Computed values

Calculations on the band of the twist of BH2 bonded to Ge and Si (mixed with the Ge-B stretch of BH2 bonded to Ge and Si; the lower in wavenumber of 2 such; one mode per cell) at the reacting site after the step BH3(g) + H* → BH2* + H2(g) (at a surface Ge atom next to Si) on H-covered Si(001)-2×1 (2.4 nm² cell) with rev-vdW-DF2 (remark: not checked against measurements; the product may have lower forms) yield an I_IR per cell (E ⊥ surface) of 0.0 km/mol.
Calculations on the band of the bend of OH bonded to Hf and Si (one mode per cell) at the reacting site before the step O-HfCl3* + H2S → O-HfCl2(SH)* + HCl (earlier: HfCl4 binds at O-H and loses Cl as HCl) on α-cristobalite SiO2(101) slab bearing 4.9 single silanols (≡Si-OH) per square nanometer of surface (1.6 nm² cell) with rev-vdW-DF2 (remark: not checked against measurements) yield an I_IR per cell (E ⊥ surface) of 83 km/mol.
With rev-vdW-DF2, we obtain for the band of the antisymmetric N-H stretch of weakly hydrogen-bonded NH2 bonded to Si (one mode per cell) at the reacting site before the step N-H* + SiH2I2 → N-SiH2I* + HI on β-Si3N4(0001) with 6.0 NH2/nm² and 6.0 NH/nm² (1.5 nm² cell) (remark: not checked against measurements) an I_IR per cell (E ⊥ surface) of 3.7 km/mol.
Calculations on the band of the antisymmetric Ge-H stretch of GeH3 bonded to Ge (2 modes per cell) at the reacting site after the step GeH4(g) → GeH3* + H* (at two bonded surface atoms (bare Ge and bare Ge)) on Ge(110) slab with H atoms on the remaining surface sites (1.4 nm² cell) with r2SCAN+rVV10 (remark: not checked against measurements; this method's intensities are noisy on Si and Ge, and weak ones by twofold or more; the product may have lower forms) yield an I_IR per cell (E ⊥ surface) of 1.2 km/mol.